Calculated properties

[DFT (r2SCAN)] cesium strontium magnesium fluoride (Cs2SrMgF6) in P4/mmm, tetragonal: electric field gradient Vzz at Cs = 0.034 ×10²¹ V/m², EFG asymmetry (Cs) = 0.00, size of the Cs NMR quadrupolar coupling CQ = 0.0028 MHz, highest-frequency Cs NQR line = 0.0006 MHz, electric field gradient Vzz at Sr = 9.39 ×10²¹ V/m², EFG asymmetry (Sr) = 0.00
[DFT (r2SCAN)] gallium titanium oxide (Ga2TiO5) in C2/c, monoclinic: electric field gradient Vzz at Ga = -1.82 ×10²¹ V/m², EFG asymmetry (Ga) = 0.71, size of the Ga NMR quadrupolar coupling CQ = 7.51 MHz, highest-frequency Ga NQR line = 4.06 MHz, electric field gradient Vzz at Ti = 3.68 ×10²¹ V/m², EFG asymmetry (Ti) = 0.84
[r²SCAN+rVV10] FeOTe in Pmma: electric field gradient Vzz at Te = -48.8 ×10²¹ V/m², EFG asymmetry (Te) = 0.38
[DFT (r2SCAN)] Ca-La-Zn compound CaLa2Zn in P4/mmm, tetragonal: electric field gradient Vzz at Ca = 0.16 ×10²¹ V/m², EFG asymmetry (Ca) = 0.00, size of the Ca NMR quadrupolar coupling CQ = 0.163 MHz, highest-frequency Ca NQR line = 0.035 MHz, electric field gradient Vzz at La = 6.60 ×10²¹ V/m², EFG asymmetry (La) = 0.00
[DFT (r2SCAN)] Pd-Zn compound Pd5Zn in R32, rhombohedral: electric field gradient Vzz at Zn = 0.31 ×10²¹ V/m², EFG asymmetry (Zn) = 0.00, size of the Zn NMR quadrupolar coupling CQ = 0.918 MHz, highest-frequency Zn NQR line = 0.275 MHz
[r²SCAN+rVV10] GaAsSeS3 in P1, triclinic: electric field gradient Vzz at Ga = 2.39 ×10²¹ V/m², EFG asymmetry (Ga) = 0.18, size of the Ga NMR quadrupolar coupling CQ = 9.89 MHz, highest-frequency Ga NQR line = 4.97 MHz, electric field gradient Vzz at As = -1.45 ×10²¹ V/m², EFG asymmetry (As) = 0.34
[r²SCAN+U] potassium uranium bromide (KUBr5) in C2/c, monoclinic: electric field gradient Vzz at K = -0.43 ×10²¹ V/m², EFG asymmetry (K) = 0.52, size of the K NMR quadrupolar coupling CQ = 0.626 MHz, highest-frequency K NQR line = 0.327 MHz
[r²SCAN+rVV10] C14H18O12S2Zn in P-1, triclinic: electric field gradient Vzz at Zn = -1.67 ×10²¹ V/m², EFG asymmetry (Zn) = 0.38, size of the Zn NMR quadrupolar coupling CQ = 4.93 MHz, highest-frequency Zn NQR line = 1.44 MHz, electric field gradient Vzz at S = -20.6 ×10²¹ V/m², EFG asymmetry (S) = 0.21
[DFT (r2SCAN)] radium indium ruthenium oxide (Ra2InRuO6) in Fm-3m, cubic: electric field gradient Vzz at Ra = 0.60 ×10²¹ V/m², EFG asymmetry (Ra) = 0.00, electric field gradient Vzz at In = -0.014 ×10²¹ V/m², EFG asymmetry (In) = 0.00, size of the In NMR quadrupolar coupling CQ = 0.255 MHz, highest-frequency In NQR line = 0.042 MHz
[DFT (r2SCAN)] NaZnInS3O12 in R3c, rhombohedral: electric field gradient Vzz at S = -1.72 ×10²¹ V/m², EFG asymmetry (S) = 0.43, size of the S NMR quadrupolar coupling CQ = 2.88 MHz, highest-frequency S NQR line = 1.48 MHz
[r²SCAN+rVV10] ScCuGeTe3 in Cmcm, orthorhombic: electric field gradient Vzz at Cu = 1.47 ×10²¹ V/m², EFG asymmetry (Cu) = 0.07, size of the Cu NMR quadrupolar coupling CQ = 7.84 MHz, highest-frequency Cu NQR line = 3.92 MHz, electric field gradient Vzz at Sc = -1.29 ×10²¹ V/m², EFG asymmetry (Sc) = 0.81
[DFT (r2SCAN)] glaserite-type V2YK3O8: electric field gradient Vzz at Y = -2.76 ×10²¹ V/m², EFG asymmetry (Y) = 0.00, electric field gradient Vzz at V = -2.78 ×10²¹ V/m², EFG asymmetry (V) = 0.00, size of the V NMR quadrupolar coupling CQ = 3.50 MHz, highest-frequency V NQR line = 0.750 MHz